Simulation summary

a-In–Ga–Zn–O with cation ratio In:Ga:Zn = 1:1:4, O atom (bonded to 1 In and 2 Zn; to 2 In and 2 Zn without the defect; 3.30 Å from the defect) at an O vacancy holding one H (charge +1; as H on metal; the missing O was bonded to 1 In, 1 Ga and 1 Zn; nearest metals In at 1.8 Å, Zn at 2.5 Å, Ga at 2.6 Å, In at 3.2 Å and Zn at 3.4 Å) by DFT (r2SCAN) (remark: such values missed their lab check; a learned potential made the glass) → ¹⁷O C_Q 4.56 MHz, electric field gradient asymmetry parameter 0.26
amorphous oxide of In and Ga in the atomic ratio 2:1, O atom (bonded to 3 In and 1 Ga; 3.91 Å from the defect) at interstitial H (charge -1; as H on metal; nearest metals In at 1.8 Å, In at 2.2 Å, In at 2.5 Å, In at 3.0 Å and In at 3.2 Å) by DFT (r2SCAN) (remark: such values missed their lab check; a learned potential made the glass; usually not the lowest form at this charge; includes a lasting rearrangement of the glass) → ¹⁷O C_Q 3.11 MHz, electric field gradient asymmetry parameter 0.78
a-In–Ga–Zn–O with cation ratio In:Ga:Zn = 1:2:1, O atom (bonded to 1 In and 2 Ga; to 1 In and 3 Ga without the defect; 2.98 Å from the defect) at an O vacancy holding one H (charge -1; as H on metal; the missing O was bonded to 1 In and 2 Ga; nearest metals In at 1.6 Å, Ga at 1.7 Å, Ga at 2.0 Å, Zn at 3.4 Å and In at 3.8 Å) by HSE06 on r2SCAN geometries (remark: such values missed their lab check; a learned potential made the glass; metals trap two of the electrons, and in HSE06 such forms are almost never as stable as charge +1) → ¹⁷O C_Q 4.95 MHz
a-InGaZnO4 cooled at a rate of 270 × 10¹² K/s, O atom (bonded to 2 In and 2 Zn; 2.88 Å from the defect) at an O vacancy (charge 0; the missing O was bonded to 1 In, 1 Ga and 2 Zn; nearest metals Zn at 1.8 Å, Ga at 1.9 Å, In at 2.0 Å, Zn at 2.5 Å and Zn at 3.7 Å) by HSE06 on r2SCAN geometries (remark: such values missed their lab check; a learned potential made the glass) → ¹⁷O C_Q 2.05 MHz
a-In–Ga–Zn–O with cation ratio In:Ga:Zn = 1:3:2, O atom (bonded to 2 Ga and 1 Zn; 2.43 Å from the defect) at an O vacancy (charge +2; the missing O was bonded to 2 In, 1 Ga and 1 Zn; nearest metals Ga at 2.1 Å, In at 2.3 Å, Zn at 2.5 Å, In at 2.7 Å and Ga at 3.6 Å) by DFT (r2SCAN) (remark: such values missed their lab check; a learned potential made the glass; includes a lasting rearrangement of the glass) → ¹⁷O C_Q 4.96 MHz, electric field gradient asymmetry parameter 0.62
In2O3 in the amorphous phase, O atom (bonded to 3 In; to 4 In without the defect; 3.58 Å from the defect) at an O vacancy holding one H (charge -1; as H on metal; the missing O was bonded to 3 In; nearest metals In at 1.8 Å, In at 1.9 Å, In at 2.2 Å, In at 3.5 Å and In at 3.5 Å) by HSE06 on r2SCAN geometries (remark: such values missed their lab check; a learned potential made the glass; it may ionize in a larger cell; metals trap two of the electrons, and in HSE06 such forms are almost never as stable as charge +1) → ¹⁷O C_Q 3.78 MHz
a-In–Ga–Zn–O with cation ratio In:Ga:Zn = 4:1:1, O atom (bonded to 2 In and 2 Ga at 1.93 to 2.27 Å), quenched sample no. 3, free of defects by DFT (r2SCAN) (remark: such values missed their lab check; a learned potential made the glass) → ¹⁷O C_Q 3.83 MHz, electric field gradient asymmetry parameter 0.26
amorphous In-Ga-Zn oxide (In:Ga:Zn = 4:2:3), O atom (bonded to 3 In and 1 Zn; 3.05 Å from the defect) at interstitial H (charge +1; as a hydroxyl; nearest metals Zn at 2.3 Å, In at 2.6 Å, In at 2.6 Å, Zn at 2.6 Å and In at 3.0 Å) by HSE06 on r2SCAN geometries (remark: such values missed their lab check; a learned potential made the glass; the structure isn't a minimum in HSE06; includes a lasting rearrangement of the glass) → ¹⁷O C_Q 3.74 MHz
amorphous In-Ga-Zn oxide (In:Ga:Zn = 2:1:2), O atom (bonded to 2 In and 1 Ga at 1.99 to 2.11 Å), defect-free, quenched sample 4 by r2SCAN with semicore states (remark: such values missed their lab check; a learned potential made the glass) → ¹⁷O C_Q 5.91 MHz
Ga2O3 in the amorphous phase, O atom (bonded to 3 Ga; 2.60 Å from the defect) at interstitial H (charge -1; as H on metal; nearest metals Ga at 1.5 Å, Ga at 2.9 Å, Ga at 2.9 Å, Ga at 3.0 Å and Ga at 3.0 Å) by DFT (r2SCAN) (remark: such values missed their lab check; a learned potential made the glass; usually not the lowest form at this charge; includes a lasting rearrangement of the glass) → ¹⁷O C_Q 6.53 MHz, electric field gradient asymmetry parameter 0.21
a-In–Ga–Zn–O with cation ratio In:Ga:Zn = 2:1:1, O atom (bonded to 2 In and 2 Zn; 3.37 Å from the defect) at interstitial H (charge -1; as H on metal; nearest metals Ga at 1.8 Å, In at 2.1 Å, Zn at 2.6 Å, Zn at 2.7 Å and In at 3.0 Å) by HSE06 on r2SCAN geometries (remark: such values missed their lab check; a learned potential made the glass; usually not the lowest form at this charge) → ¹⁷O C_Q 2.41 MHz
amorphous In-Ga oxide (In:Ga = 3:1), O atom (bonded to 2 In and 1 Ga; to 3 In and 1 Ga without the defect; 2.78 Å from the defect) at interstitial H (charge -1; as H on metal; nearest metals In at 1.8 Å, In at 2.0 Å, Ga at 3.3 Å, Ga at 3.4 Å and Ga at 3.5 Å) by LAK on r2SCAN geometries (remark: such values missed their lab check; a learned potential made the glass; usually not the lowest form at this charge; includes a lasting rearrangement of the glass) → ¹⁷O C_Q -3.83 MHz
a-In–Ga–Zn–O with cation ratio In:Ga:Zn = 10:1:1, O atom (bonded to 3 In and 1 Zn; 3.30 Å from the defect) at an O vacancy (charge 0; the missing O was bonded to 3 In; nearest metals In at 1.5 Å, In at 1.9 Å, In at 2.6 Å, In at 3.0 Å and In at 3.5 Å) by DFT (r2SCAN) (remark: such values missed their lab check; a learned potential made the glass) → ¹⁷O C_Q -2.68 MHz, electric field gradient asymmetry parameter 0.40
a-In–Ga–Zn–O with cation ratio In:Ga:Zn = 1:3:6, O atom (bonded to 4 Zn; 3.78 Å from the defect) at interstitial H (charge -1; as H on metal; nearest metals Ga at 1.6 Å, Zn at 1.9 Å, Ga at 2.5 Å, Zn at 3.2 Å and Zn at 3.5 Å) by HSE06 on r2SCAN geometries (remark: such values missed their lab check; a learned potential made the glass; usually not the lowest form at this charge) → ¹⁷O C_Q 0.68 MHz
amorphous oxide of Ga and Zn in the atomic ratio 1:1, O atom (bonded to 2 Ga and 1 Zn; 3.84 Å from the defect) at an O vacancy holding two H (charge +2; as one H on metal and a hydroxyl; the missing O was bonded to 2 Ga and 2 Zn; nearest metals Ga at 1.8 Å, Zn at 2.6 Å, Zn at 2.9 Å, Ga at 3.0 Å and Zn at 3.1 Å) by LAK on r2SCAN geometries (remark: such values missed their lab check; a learned potential made the glass) → ¹⁷O C_Q 6.29 MHz
amorphous In-Ga-Zn oxide (In:Ga:Zn = 2:3:1), O atom (bonded to 2 Ga and 1 Zn; 3.07 Å from the defect) (the higher in coupling of 2 such) at an O vacancy holding one H (charge +1; as H on metal; the missing O was bonded to 1 In and 2 Ga; nearest metals Ga at 1.8 Å, In at 2.2 Å, Ga at 2.9 Å, Ga at 3.4 Å and Ga at 3.6 Å) by HSE06 on r2SCAN geometries (remark: such values missed their lab check; a learned potential made the glass; includes a lasting rearrangement of the glass) → ¹⁷O C_Q 5.95 MHz